Computed values

silver gallium tin sulfide (AgGaSnS4) (I-4); r2SCAN+rVV10; average self-force constant of Ag 51 N/m; average self-force constant of Ga 181 N/m; average self-force constant of Sn 229 N/m; average self-force constant of S 141 N/m
BaAg2SnSe2S2 (C2); r2SCAN+rVV10; average self-force constant of Ag 56 N/m; average self-force constant of Ba 55 N/m; average self-force constant of Sn 217 N/m; average self-force constant of Se 104 N/m; average self-force constant of S 108 N/m
barium magnesium aluminum nitride (BaMg2Al2N4) (Cm); DFT (r2SCAN); average self-force constant of Ba 121 N/m; average self-force constant of Mg 195 N/m; average self-force constant of Al 288 N/m; average self-force constant of N 232 N/m
calcium indium phosphide (CaIn2P2) (R-3m); r2SCAN+rVV10; average self-force constant of Ca 71 N/m; average self-force constant of In 119 N/m; average self-force constant of P 130 N/m
CdSe (P63mc); r2SCAN+rVV10; average self-force constant of Cd 90 N/m; average self-force constant of Se 116 N/m
stannite-type SnCdCu2Te4; r2SCAN+rVV10; average self-force constant of Cu 65 N/m; average self-force constant of Cd 76 N/m; average self-force constant of Sn 143 N/m; average self-force constant of Te 118 N/m
A-site-ordered perovskite Fe4Cu3GdO12; r2SCAN+U; average self-force constant of Gd 129 N/m; average self-force constant of Cu 359 N/m; average self-force constant of Fe 238 N/m; average self-force constant of O 204 N/m
SrMgVF6 (P-31c); r2SCAN+U; average self-force constant of Sr 124 N/m; average self-force constant of Mg 202 N/m; average self-force constant of V 269 N/m; average self-force constant of F 107 N/m
ordered Ba0.5Sr0.5CuSF (P4mm); DFT (r2SCAN); average self-force constant of Ba 112 N/m; average self-force constant of Sr 105 N/m; average self-force constant of Cu 32 N/m; average self-force constant of S 94 N/m; average self-force constant of F 77 N/m
ScCuSeS (C2/m); DFT (r2SCAN); average self-force constant of Cu 62 N/m; average self-force constant of Sc 119 N/m; average self-force constant of Se 123 N/m; average self-force constant of S 135 N/m
ordered W0.875Mo0.125 (R-3m); DFT (r2SCAN); average self-force constant of W 296 N/m; average self-force constant of Mo 275 N/m
cesium lithium thorium telluride (Cs2Li2ThTe4) (C2/m); r2SCAN+rVV10; average self-force constant of Cs 25 N/m; average self-force constant of Li 37 N/m; average self-force constant of Th 134 N/m; average self-force constant of Te 68 N/m
Th-Rh-Ga compound ThRhGa (P-62m); DFT (r2SCAN); average self-force constant of Th 117 N/m; average self-force constant of Rh 81 N/m; average self-force constant of Ga 92 N/m
BaMnBiF (P4/nmm); r2SCAN+rVV10; average self-force constant of Ba 84 N/m; average self-force constant of Mn 77 N/m; average self-force constant of Bi 100 N/m; average self-force constant of F 53 N/m
barium tungsten oxide (BaWO4) (I41/amd); DFT (r2SCAN); average self-force constant of Ba 102 N/m; average self-force constant of W 1076 N/m; average self-force constant of O 263 N/m
TaCaO2N (Pmc21); DFT (r2SCAN); average self-force constant of Ca 112 N/m; average self-force constant of Ta 452 N/m; average self-force constant of O 188 N/m; average self-force constant of N 278 N/m
gallium sulfide (GaS) (C2/m); r2SCAN+rVV10; average self-force constant of Ga 169 N/m; average self-force constant of S 143 N/m
Ga4As3N (P-43m); DFT (r2SCAN); average self-force constant of Ga 162 N/m; average self-force constant of As 189 N/m; average self-force constant of N 166 N/m
double perovskite NbLuCa2O6; DFT (r2SCAN); average self-force constant of Ca 119 N/m; average self-force constant of Lu 264 N/m; average self-force constant of Nb 446 N/m; average self-force constant of O 181 N/m
rubidium manganese chloride (Rb3Mn2Cl7) (I4/mmm); r2SCAN+U+rVV10; average self-force constant of Rb 25 N/m; average self-force constant of Mn 90 N/m; average self-force constant of Cl 52 N/m
wurtzite-stannite CdCu2GeS4 (Pmn21); DFT (r2SCAN); average self-force constant of Cu 61 N/m; average self-force constant of Cd 91 N/m; average self-force constant of Ge 235 N/m; average self-force constant of S 150 N/m
strontium copper indium selenide (SrCuInSe3) (P21/m); r2SCAN+rVV10; average self-force constant of Sr 64 N/m; average self-force constant of Cu 66 N/m; average self-force constant of In 100 N/m; average self-force constant of Se 93 N/m
ZnLiNa3TeO6 (C2); DFT (r2SCAN); average self-force constant of Na 76 N/m; average self-force constant of Li 47 N/m; average self-force constant of Zn 138 N/m; average self-force constant of Te 735 N/m; average self-force constant of O 199 N/m
IrPS (P213); DFT (r2SCAN); average self-force constant of Ir 368 N/m; average self-force constant of P 300 N/m; average self-force constant of S 255 N/m